Relaxed structures from a DFT study of these cases:
- bulk polar (Pca21) Hf0.5Zr0.5O2; ordered alloy, stress-free
- bulk rock-salt TiN; stress-free
- a shorted capacitor of polar (Pca21) Hf0.5Zr0.5O2 (001) between N-ended TiN(111) electrodes; 4 cation planes thick, ordered alloy, rock-salt TiN strained to fit the film, abrupt single-domain model

They can include metastable forms, forms that only their symmetry keeps from distorting, and reference structures, such as a clean host or a free molecule. Many lattices were held, and may come from another functional. Learned potentials proposed many of the starting structures, and made any amorphous part.

A periodic stack of film and electrode (12 Hf, 60 N, 48 O, 50 Ti and 12 Zr atoms), relaxed in r2SCAN+rVV10 with its third lattice vector free:
182
Lattice="5.2453 0 0 0.0046 15.1053 0 1.2988 0.9198 24.7578" pbc="T T T"
Zr 2.403 2.865 0.036
Hf 4.631 10.193 -0.002
Zr 2.419 12.793 0.002
Hf 4.967 15.094 0.098
Hf 5.038 4.966 0.204
Zr 2.47 7.742 0.168
O 0.639 1.735 0.402
O 0.562 6.823 0.359
O 3.254 1.073 0.542
O 3.228 5.94 0.533
O 0.665 11.79 0.611
O 3.168 11.121 0.933
O 1.206 9.173 1.14
O 3.908 13.712 1.23
O 1.305 14.193 1.257
O 3.909 3.61 1.366
O 1.306 4.083 1.352
O 3.889 8.732 1.364
Hf 5.366 7.735 2.469
Hf 5.353 12.706 2.502
Hf 5.368 2.67 2.59
Zr 2.781 5.084 2.635
Zr 2.67 10.043 2.641
Zr 2.722 15.125 2.575
O 2.009 6.963 2.749
O 4.708 5.848 2.783
O 4.626 0.821 2.908
O 1.965 1.833 2.961
O 4.543 10.944 3.117
O 1.851 11.819 3.161
O 3.91 3.559 3.84
O 1.229 4.092 3.845
O 3.844 8.594 3.823
O 1.182 9.093 3.808
O 3.841 13.628 3.778
O 1.175 14.116 3.783
O 3.07 5.76 4.843
Zr 2.387 2.652 5.017
Hf 4.994 5.012 5.025
Zr 2.382 7.627 4.992
Hf 4.958 10.022 4.984
Zr 2.329 12.72 5.047
Hf 4.979 15.086 4.97
O 3.04 0.699 5.092
O 0.422 6.937 5.103
O 0.422 1.917 5.175
O 3.068 10.796 5.335
O 0.383 11.874 5.456
O 3.879 13.628 6.345
O 1.215 14.225 6.301
O 3.855 3.574 6.382
O 1.233 4.149 6.406
O 3.839 8.639 6.406
O 1.128 9.173 6.398
O 4.658 0.721 7.148
O 4.544 5.786 7.084
O 2.006 6.817 7.098
O 2.072 1.901 7.154
Hf 5.401 2.515 7.266
Hf 5.379 7.549 7.259
Zr 2.626 10.2 7.332
O 2.042 12.091 7.26
Zr 2.766 15.181 7.29
Hf 5.395 12.719 7.395
Zr 2.745 5.025 7.53
O 4.493 10.945 7.791
N 0.803 14.001 9.336
N 0.697 1.962 9.443
N 3.417 3.484 9.364
N 0.862 4.917 9.399
N 0.69 7.932 9.385
N 3.305 9.345 9.367
N 1.006 10.979 9.434
N 3.32 0.415 9.466
N 3.388 6.383 9.468
N 3.482 12.597 9.456
Ti 4.363 10.929 9.837
Ti 1.592 0.415 10.327
Ti 4.219 1.936 10.335
Ti 1.663 3.43 10.336
Ti 4.331 4.939 10.336
Ti 1.64 6.452 10.296
Ti 4.313 14.015 10.347
Ti 4.219 7.948 10.358
Ti 1.622 9.469 10.387
Ti 1.755 12.5 10.362
N 5.125 9.472 11.614
N 2.519 1.938 11.675
N 5.148 3.442 11.686
N 2.532 4.927 11.7
N 5.154 6.427 11.681
N 2.503 7.938 11.674
N 2.542 10.985 11.668
N 5.192 12.519 11.667
N 2.532 14.022 11.69
N 5.153 15.529 11.679
Ti 3.419 9.515 12.839
Ti 0.732 10.996 12.839
Ti 0.786 1.923 12.915
Ti 3.407 3.438 12.907
Ti 0.775 4.941 12.903
Ti 3.389 6.436 12.909
Ti 0.801 7.941 12.89
Ti 3.424 12.481 12.868
Ti 0.798 14.031 12.898
Ti 3.399 15.524 12.913
N 4.259 7.96 14.049
N 1.635 9.473 14.031
N 4.269 10.987 14.037
N 4.281 1.921 14.094
N 1.658 3.434 14.093
N 4.278 4.94 14.084
N 1.645 6.444 14.072
N 1.66 12.497 14.053
N 4.292 14.004 14.075
N 1.668 15.515 14.089
Ti 2.497 7.968 15.237
Ti 5.119 9.48 15.212
Ti 2.528 10.951 15.207
Ti 5.143 12.461 15.231
Ti 2.519 1.907 15.271
Ti 5.144 3.439 15.266
Ti 2.536 4.959 15.268
Ti 5.153 6.454 15.256
Ti 2.556 14.004 15.262
Ti 5.187 15.512 15.267
N 6.043 1.934 16.481
N 3.404 3.442 16.49
N 6.023 4.951 16.516
N 3.384 6.459 16.486
N 6.007 7.966 16.473
N 3.374 9.473 16.464
N 6.009 10.961 16.454
N 3.406 12.458 16.45
N 6.049 13.993 16.5
N 3.42 15.501 16.509
Ti 4.229 7.944 17.705
Ti 1.576 9.451 17.715
Ti 4.222 10.972 17.731
Ti 4.286 1.882 17.779
Ti 1.637 3.423 17.823
Ti 4.318 4.914 17.843
Ti 1.632 6.405 17.824
Ti 1.644 12.487 17.754
Ti 4.373 14.027 17.867
Ti 1.744 15.454 17.907
N 5.123 3.37 18.734
N 5.123 6.523 18.738
N 5.141 12.425 18.721
N 2.611 13.896 18.692
N 5.235 15.565 18.699
N 2.509 1.965 18.768
N 2.59 4.956 18.755
N 2.483 7.967 18.793
N 5.112 9.475 18.756
N 2.488 10.969 18.773
Ti 3.458 3.359 20.434
Ti 3.403 6.336 20.414
Ti 6.015 7.879 20.412
Ti 3.378 9.482 20.354
Ti 6.007 11.071 20.385
Ti 3.346 12.67 20.388
Ti 6.068 1.729 20.452
N 4.228 11.055 20.986
N 4.313 4.892 21.064
N 4.252 7.94 21.073
N 1.627 9.487 21.059
N 1.722 3.273 21.212
N 1.64 6.422 21.188
N 1.667 12.483 21.237
N 4.299 14.043 21.171
N 1.672 15.42 21.163
N 4.337 1.927 21.267
Ti 3.443 15.487 21.982
Ti 6.262 4.794 22.082
Ti 5.972 13.905 22.231
O 4.828 15.231 23.429
O 2.287 5.004 23.516
O 5.264 12.693 23.489
O 2.22 14.755 23.484
O 5.077 4.746 23.567
O 4.778 9.816 23.669
